DFT results

interstitial H in amorphous In2O3 (in cells of 150 atoms), 150-atom sample no. 6, Fermi level at the conduction band minimum, against ½H2
functional: DD-PBE0
remark: a learned potential made the glass; the activation energy is too high, to judge by measurements on In-Ga-Zn oxides
ΔE_f(min) + ΔE_m(long-range) for charge state +1: -0.03 eV